When an isolated Cu adatom on Cu(100) with in-surface Zr at a concentration of 1/4 ML is calculated with r²SCAN+rVV10 (remark: the adatom is metastable, as it's lower once it enters or rearranges the surface; the adatom is partly embedded, or the surface buckles under it; the added element's arrangement is assumed), the nearest-neighbor Cu distance at the lowest-energy site is 2.31 Å, the adatom z coordinate at its ground-state site, with the clean surface's topmost atom at z = 0 is 1.27 Å, the q_Bader at the most stable adsorption site is -0.31 e and the absolute value of the Hirshfeld-projected spin moment on the adatom, most stable site is 0.00 μB.